Simulation summary

- Ti4NiPd (Cmmm): DFT-HSE06 elastic Debye temperature 436.6 K
- Hf3Rh (Fm-3m): DFT-PBEsol elastic Debye temperature 217.6 K
- ZnHgSeTe (Cm): DFT-r2SCAN elastic Debye temperature 174.8 K
- GeO2 (Fddd): PET-OMAD-S (machine-learned potential) elastic Debye temperature 607.2 K [experiment: GeO2 (amorphous): Debye temperature = 307 K (from elastic constants, sound velocities)]
- HfTiC2 (Pmmn): DFT-PBEsol elastic Debye temperature 649.6 K
- Rb3KS2 (P-4m2): DFT-PBEsol elastic Debye temperature 174.2 K
- ScZn2Ge (P4/mmm): DFT-HSE06 elastic Debye temperature 399.4 K
- SrCaO2 (I41/amd): rigid-ion Morse (force field) elastic Debye temperature 458.1 K
- In2SeBr4 (I4/mmm): DFT (LDA) elastic Debye temperature 146.1 K
- SrMgLaIn (P4mm): DFT-HSE06 elastic Debye temperature 202.9 K
- Hf2ZrTiN4 (Pmmm): DFT-PBEsol elastic Debye temperature 603.6 K
- TiPd2Sb (P4/mmm): DFT-HSE06 elastic Debye temperature 310.0 K
- Sc2Ru4BCSi2 (Amm2): DFT-PBEsol elastic Debye temperature 412.5 K
- CuGaAl2 (Cmcm): DFT-PBEsol elastic Debye temperature 322.3 K
- alpha-SnS, at 3 GPa: DFT-PBEsol elastic Debye temperature 280.7 K [experiment: SnS (orthorhombic, Pnma) at ambient pressure: Debye temperature = 270 K (80 K)]
- CaSnSe2 (P4/mmm): DFT-PBEsol elastic Debye temperature 267.3 K
- Sr2CaAl (P4mm): DFT-HSE06 elastic Debye temperature 220.7 K
- Sc3P2Se (Immm): DFT-PBEsol elastic Debye temperature 506.8 K
- ZrHfN2 (Pmma): DFT-PBEsol elastic Debye temperature 573.5 K
- Cs2SnCl5I (I4mm): DFT-HSE06 elastic Debye temperature 114.9 K
- AuTaO3 (R-3c): DFT-PBEsol elastic Debye temperature 336.1 K
- TaNb2W2Mo (Cmmm): DFT-PBEsol elastic Debye temperature 331.2 K
- GaAl2N3 (Immm): DFT-PBEsol elastic Debye temperature 968.0 K
- Li2Mg2AsP (P-4m2), periodic 1/1 multilayer: DFT (LDA) elastic Debye temperature 507.0 K
- La3Bi2Te (Immm): DFT-PBEsol elastic Debye temperature 198.1 K
- Ba4N2FI (R-3m): DFT-HSE06 elastic Debye temperature 211.6 K
- Mg3Rh2Cu (Cmmm): HSEsol elastic Debye temperature 415.4 K
- Ga2Al3As4Sb (R3m): DFT-PBEsol elastic Debye temperature 333.3 K
- CaScSe2 (P4/mmm): DFT (LDA) elastic Debye temperature 376.6 K
- Hf2AlSiGe (Imm2): DFT-PBEsol elastic Debye temperature 372.9 K
- Ta4W3Al (Pmmm): DFT-PBEsol elastic Debye temperature 280.8 K
- KICl2 (R-3m): DFT (LDA) elastic Debye temperature 151.4 K